DFT results

* second transition state in the aqueous oxidation of the Si-Ge bond of SiH2F-GeH3 (a cluster model of SiGe) by H2O2, 3 further explicit waters, etchant at 1 mol/L, multistep oxidation; at this point: Ge-O forms, Si-Ge breaks, O-O breaks and 2 H transfers: ωB97M-V/SMD//B3LYP-D4 Si-Ge WBO (bond to leaving group) 0.67, intrinsic atomic orbital (IAO) charge on the Si center 1.12 e, partial charge on the leaving germanium from intrinsic atomic orbital analysis 0.09 e
* second transition state for cleavage of the Si–Ge bond in the SiGe cluster model Si(GeH3)2(OH)-GeH3 by OH⁻ in water, 3 further explicit waters, etchant at 1 mol/L, associative path; at this point: Si-Ge breaks: ωB97M-V/SMD//B3LYP-D4 Si-Ge WBO (bond to leaving group) 0.22, intrinsic atomic orbital (IAO) charge on the Si center 1.08 e, partial charge on the leaving germanium from intrinsic atomic orbital analysis -0.32 e
* third activated complex of the reaction in which an aqueous HF2⁻ ion breaks the silicon–germanium bond of the SiGe model compound SiH3-GeH3, 3 further explicit waters, etchant at 1 mol/L, associative path; at this point: 2 H transfers: ωB97M-V/SMD//B3LYP-D4 Si-Ge WBO (bond to leaving group) 0.04, intrinsic atomic orbital (IAO) charge on the Si center 1.07 e, partial charge on the leaving germanium from intrinsic atomic orbital analysis -0.11 e
* the first transition state in the aqueous oxidation of the Si-Ge bond of SiF3-GeH3 (a cluster model of SiGe) by peracetic acid, 3 further explicit waters, etchant at 1 mol/L, multistep oxidation; at this point: Si-O forms and H transfer: ωB97M-V/SMD//B3LYP-D4 Si-Ge WBO (bond to leaving group) 0.91, intrinsic atomic orbital (IAO) charge on the Si center 1.66 e, partial charge on the leaving germanium from intrinsic atomic orbital analysis 0.17 e, Wiberg bond index (WBI) for the incipient Si–O bond 0.28
* intermediate in the aqueous oxidation of the Si-Ge bond of Si(GeH3)(OH)2-GeH3 (a cluster model of SiGe) by HO2⁻, 3 further explicit waters, etchant at 1 mol/L, multistep oxidation; at this point: adduct: ωB97M-V/SMD//B3LYP-D4 Si-Ge WBO (bond to leaving group) 0.79, intrinsic atomic orbital (IAO) charge on the Si center 1.30 e, partial charge on the leaving germanium from intrinsic atomic orbital analysis 0.09 e
* intermediate 1 in the scission of the Si-Ge bond of SiGe (cluster model SiH(GeH3)2-GeH3) by HF in an aqueous medium, 3 further explicit waters, etchant at 1 mol/L, associative path; at this point: adduct: ωB97M-V/SMD//B3LYP-D4 Si-Ge WBO (bond to leaving group) 0.95, intrinsic atomic orbital (IAO) charge on the Si center 0.48 e, partial charge on the leaving germanium from intrinsic atomic orbital analysis 0.19 e, Wiberg bond index of the newly formed Si–F bond 0.28
* intermediate IM2 in the Si-Ge bond-breaking reaction of HF2⁻(aq) with the SiGe model cluster Si(SiH3)2(OH)-GeH3, 3 further explicit waters, etchant at 1 mol/L, associative path; at this point: with the bond broken and a new group on the center: ωB97M-V/SMD//B3LYP-D4 Si-Ge WBO (bond to leaving group) 0.17, intrinsic atomic orbital (IAO) charge on the Si center 1.05 e, partial charge on the leaving germanium from intrinsic atomic orbital analysis -0.28 e, Wiberg bond index of the newly formed Si–F bond 0.54
* first intermediate in the cleavage of the Si–Ge bond of the SiGe cluster model SiH2(GeH3)-GeH3 by H2F3⁻ in water, 3 further explicit waters, etchant at 1 mol/L, associative path; at this point: adduct: ωB97M-V/SMD//B3LYP-D4 Si-Ge WBO (bond to leaving group) 0.95, intrinsic atomic orbital (IAO) charge on the Si center 0.60 e, partial charge on the leaving germanium from intrinsic atomic orbital analysis 0.17 e, Wiberg bond index of the newly formed Si–F bond 0.30
* the second transition state in the aqueous oxidation of the Si-Ge bond of Si(OSiH3)2(GeH3)-GeH3 (a cluster model of SiGe under its native oxide) by HO2⁻, 3 further explicit waters, etchant at 1 mol/L, multistep oxidation; at this point: Ge-O forms, Si-Ge breaks and O-O breaks: ωB97M-V/SMD//B3LYP-D4 Si-Ge WBO (bond to leaving group) 0.61, intrinsic atomic orbital (IAO) charge on the Si center 1.30 e, partial charge on the leaving germanium from intrinsic atomic orbital analysis 0.06 e
* second transition state in the aqueous oxidation of the Si-Ge bond of Si(OSiH3)(GeH3)2-GeH3 (a cluster model of SiGe under its native oxide) by H2O2, 3 further explicit waters, etchant at 1 mol/L, multistep oxidation; at this point: Ge-O forms, Si-Ge breaks, O-O breaks and 2 H transfers: ωB97M-V/SMD//B3LYP-D4 Si-Ge WBO (bond to leaving group) 0.63, intrinsic atomic orbital (IAO) charge on the Si center 0.87 e, partial charge on the leaving germanium from intrinsic atomic orbital analysis 0.07 e
* intermediate in the aqueous oxidation of the Si-Ge bond of Si(GeH3)F2-GeH3 (a cluster model of SiGe) by HO2⁻, 3 further explicit waters, etchant at 1 mol/L, multistep oxidation; at this point: adduct: ωB97M-V/SMD//B3LYP-D4 Si-Ge WBO (bond to leaving group) 0.89, intrinsic atomic orbital (IAO) charge on the Si center 1.26 e, partial charge on the leaving germanium from intrinsic atomic orbital analysis 0.13 e, Wiberg bond index of the newly formed Si–O bond 0.53
* first transition state for Si-Ge bond breaking in aqueous etching of SiGe (cluster model SiH2(GeH3)-GeH3, H2O attack assisted by HF), 3 further explicit waters, etchant at 1 mol/L, direct path with no adduct; at this point: Si-O forms, Si-Ge breaks and H transfer: ωB97M-V/SMD//B3LYP-D4 Si-Ge WBO (bond to leaving group) 0.43, intrinsic atomic orbital (IAO) charge on the Si center 0.70 e, partial charge on the leaving germanium from intrinsic atomic orbital analysis -0.23 e, Wiberg bond index (WBI) for the incipient Si–O bond 0.50
* first intermediate in the cleavage of the Si–Ge bond of the SiGe cluster model Si(GeH3)3-GeH3 by OH⁻ in water, 3 further explicit waters, etchant at 1 mol/L, associative path; at this point: adduct: ωB97M-V/SMD//B3LYP-D4 Si-Ge WBO (bond to leaving group) 0.40, intrinsic atomic orbital (IAO) charge on the Si center 0.47 e, partial charge on the leaving germanium from intrinsic atomic orbital analysis -0.22 e, Wiberg bond index of the newly formed Si–O bond 0.50
* the second transition state in the aqueous cleavage of the Si-Ge bond of SiHF2-GeH3 (a cluster model of SiGe) by HF, 3 further explicit waters, etchant at 1 mol/L, associative path; at this point: Si-Ge breaks: ωB97M-V/SMD//B3LYP-D4 Si-Ge WBO (bond to leaving group) 0.31, intrinsic atomic orbital (IAO) charge on the Si center 1.74 e, partial charge on the leaving germanium from intrinsic atomic orbital analysis -0.29 e
* second transition state in the aqueous oxidation of the Si-Ge bond of Si(GeH3)(OH)2-GeH3 (a cluster model of SiGe) by peracetic acid with HF, 3 further explicit waters, etchant at 1 mol/L, its parts already together, multistep oxidation; at this point: Ge-O forms, Si-Ge breaks and O-O breaks: ωB97M-V/SMD//B3LYP-D4 Si-Ge WBO (bond to leaving group) 0.77, intrinsic atomic orbital (IAO) charge on the Si center 1.24 e, partial charge on the leaving germanium from intrinsic atomic orbital analysis 0.16 e
* 1st TS of Si-Ge scission in SiGe wet etching (etchant HF, water solvent, cluster model Si(GeH3)3-GeH3), 3 further explicit waters, etchant at 1 mol/L, associative path; at this point: Si-F forms and 2 H transfers: ωB97M-V/SMD//B3LYP-D4 Si-Ge WBO (bond to leaving group) 0.68, intrinsic atomic orbital (IAO) charge on the Si center 0.44 e, partial charge on the leaving germanium from intrinsic atomic orbital analysis -0.04 e, Wiberg bond index (WBI) for the incipient Si–F bond 0.34
* the third transition state in the aqueous cleavage of the Si-Ge bond of SiH2F-GeH3 (a cluster model of SiGe) by F⁻, 3 further explicit waters, etchant at 1 mol/L, associative path; at this point: Si-Ge breaks: ωB97M-V/SMD//B3LYP-D4 Si-Ge WBO (bond to leaving group) 0.34, intrinsic atomic orbital (IAO) charge on the Si center 1.34 e, partial charge on the leaving germanium from intrinsic atomic orbital analysis -0.24 e
* intermediate in the aqueous oxidation of the Si-Ge bond of Si(GeH3)(OH)2-GeH3 (a cluster model of SiGe) by HOCl, 3 further explicit waters, etchant at 1 mol/L, multistep oxidation; at this point: adduct: ωB97M-V/SMD//B3LYP-D4 Si-Ge WBO (bond to leaving group) 0.82, intrinsic atomic orbital (IAO) charge on the Si center 1.20 e, partial charge on the leaving germanium from intrinsic atomic orbital analysis 0.14 e
* first transition state in the aqueous cleavage of the Si-Ge bond of Si(OSiH3)(GeH3)2-GeH3 (a cluster model of SiGe under its native oxide) by F⁻, 3 further explicit waters, etchant at 1 mol/L, associative path; at this point: Si-F forms: ωB97M-V/SMD//B3LYP-D4 Si-Ge WBO (bond to leaving group) 0.95, intrinsic atomic orbital (IAO) charge on the Si center 0.72 e, partial charge on the leaving germanium from intrinsic atomic orbital analysis 0.22 e, Wiberg bond index (WBI) for the incipient Si–F bond 0.12
* first transition state in the aqueous oxidation of the Si-Ge bond of SiH2(OH)-Ge(GeH3)3 (a cluster model of SiGe) by HO2⁻, 3 further explicit waters, etchant at 1 mol/L, multistep oxidation; at this point: Si-O forms: ωB97M-V/SMD//B3LYP-D4 Si-Ge WBO (bond to leaving group) 0.90, intrinsic atomic orbital (IAO) charge on the Si center 0.95 e, partial charge on the leaving germanium from intrinsic atomic orbital analysis -0.18 e, Wiberg bond index (WBI) for the incipient Si–O bond 0.19
* first intermediate in the aqueous cleavage of the Si-Ge bond of Si(OH)3-GeH3 (a cluster model of SiGe) by water, 3 further explicit waters, in pure water, associative path; at this point: adduct: ωB97M-V/SMD//B3LYP-D4 Si-Ge WBO (bond to leaving group) 0.86, intrinsic atomic orbital (IAO) charge on the Si center 1.55 e, partial charge on the leaving germanium from intrinsic atomic orbital analysis 0.11 e
* first intermediate in the cleavage of the Si–Ge bond of the SiGe cluster model SiH(SiH3)2-GeH3 by OH⁻ in water, 3 further explicit waters, etchant at 1 mol/L, associative path; at this point: adduct: ωB97M-V/SMD//B3LYP-D4 Si-Ge WBO (bond to leaving group) 0.41, intrinsic atomic orbital (IAO) charge on the Si center 0.52 e, partial charge on the leaving germanium from intrinsic atomic orbital analysis -0.20 e, Wiberg bond index of the newly formed Si–O bond 0.51
* the first intermediate in the aqueous oxidation of the Si-Ge bond of Si(GeH3)2(OH)-GeH3 (a cluster model of SiGe) by H2O2, 3 further explicit waters, etchant at 1 mol/L, multistep oxidation; at this point: adduct: ωB97M-V/SMD//B3LYP-D4 Si-Ge WBO (bond to leaving group) 0.89, intrinsic atomic orbital (IAO) charge on the Si center 0.80 e, partial charge on the leaving germanium from intrinsic atomic orbital analysis 0.16 e
* the second transition state in the aqueous oxidation of the Si-Ge bond of SiH(GeH3)(OH)-GeH3 (a cluster model of SiGe) by H2O2, 3 further explicit waters, etchant at 1 mol/L, multistep oxidation; at this point: H transfer: ωB97M-V/SMD//B3LYP-D4 Si-Ge WBO (bond to leaving group) 0.91, intrinsic atomic orbital (IAO) charge on the Si center 0.93 e, partial charge on the leaving germanium from intrinsic atomic orbital analysis 0.13 e